When SrCu₂Sn (R3̄m) is calculated with DFT-r2SCAN, the atomic volume is 22.8 A^3/atom.
When CaIrP (I4₁md) is calculated with DFT-HSE06, the DOS near EF (about ±0.2 eV) is 0.357 states/eV per atom.
When a gallium atom occupying an indium lattice site in Np₂Pd₂In (P4/mbm) (sublattice concentration 1/6) is calculated with PET-OMat-S (machine-learned potential) (remark: not the ground state), the substitution energy is 0.05 eV.
When W₃Si₅Ge (C2) is calculated with optB88-vdW, the heat of formation is -0.04 eV per atom.
We ran DFT-HSE06 on Ag substituting for Ca in CaSnO3 (R-3) (1 in 8) (remark: doubtful: it includes the strain energy of another functional's geometry) and found that its substitution energy is 7.45 eV.
When Y₂PdGe₂ (P4/mbm) is calculated with DFT-HSE06 (remark: doubtful: it includes the strain energy of another functional's geometry), the heat of formation is -1.03 eV per atom.
We ran DFT-r2SCAN on Hf8Co4Cu3Rh (I4/mmm) (remark: doubtful: the cells may be in different spin or electronic states, so their differences needn't come from the stated change) and found that its DOS near EF (about ±0.4 eV) is 0.667 states/eV per atom.
When Sr₂UCu₂S₅ (C2/m) is calculated with DFT-r2SCAN, the atomic volume is 21.8 A^3/atom.
We ran DFT-PBEsol on Ba₃MnSb₂O₆(101̄0) surface (P3̄m1) (slab thickness = 5.0 Å) and found that its specific surface energy is 0.69 J/m^2.
When Fe substituting for V (site 2 of 3) in V5B6 (Cmmm) (1 in 20) is calculated with DFT-PBEsol, the substitution energy is 1.44 eV.
When a (10-10) film of ScZr₂Zn₆ (thickness ≈ 13 Å, indexed as {11-20} in the underlying hexagonal cell, Mg substituted for the outermost Zn) is calculated with DFT-HSE06, the calculated band gap is 0.00 eV.
When a neutral gallium-on-magnesium antisite (site 4 of 5) in Mg₁₄GaSn (P4/mmm) (32-atom host supercell) is calculated with DFT-r2SCAN, the average outward relaxation of the first-neighbor shell around the defect is -0.046 Å and the maximum atomic displacement in the host lattice is 0.074 Å.
We ran DFT-HSE06 on Mo substituting for Bi in Ca2BiO4 (I41/amd) (1 in 4) and found that its substitution energy is -6.00 eV.
When ordered ZnSiP₀.₅As₁.₅ (C2) is calculated with DFT-HSE06, the atomic volume is 20.9 A^3/atom.
When GaBi₂(100) surface (I4/mmm) (slab thickness = 9.3 Å) is calculated with DFT-r2SCAN, the DOS near EF (about ±0.2 eV) is 0.439 states/eV per atom.
When a neutral vacancy on the antimony sublattice in Pd₇InSb₂ (I4/mmm) (vs. pure elements, 30 atoms/cell) is calculated with DFT-r2SCAN, the ΔEf is 2.99 eV.
We ran PBEsol+SOC on Li₂IrBr₆ (P3̄1m) and found that its net magnetic moment μ is 0.00 μ_B/atom.
We ran rVV10 on a neutral Te vacancy (site 2 of 3) in Hf2TiTe6 (P-3m1) (36-atom cell, from the pure elements) and found that its ΔEf is 2.35 eV.
We ran r2SCAN+SOC on the (010) surface of Rb2CdSbH (P21/m) (4.7 Å film) and found that its electron affinity is 1.20 eV.
When a nickel atom occupying a platinum lattice site (4-fold site) in Ba₂Pt₃CuGe₄ (C222) (sublattice concentration 1/9) is calculated with MACE-MPA-0 (machine-learned potential), the substitution energy is 0.86 eV.
We ran DFT-PBEsol on a neutral Pd-on-Y antisite in LaYPd2 (P4/mmm) (32-atom cell) and found that its DOS near EF (about ±0.4 eV) is 0.710 states/eV per atom.
We ran DFT-PBEsol on a magnesium atom occupying a calcium lattice site in Ca₂PdCuP₂ (P6̄m2) (sublattice concentration 1/18) and found that its DOS near EF (about ±0.4 eV) is 0.219 states/eV per atom.
We ran PET-MAD-S 1.6 (machine-learned potential) on Mg2Pt3Pd8 (P-1) and found that its B0 is 158 GPa.
We ran SevenNet-0 (machine-learned potential) on a tungsten atom occupying a manganese lattice site in Heusler MnCo₂Si (Fm3̄m) (sublattice concentration 1/8) and found that its substitution energy is 1.20 eV.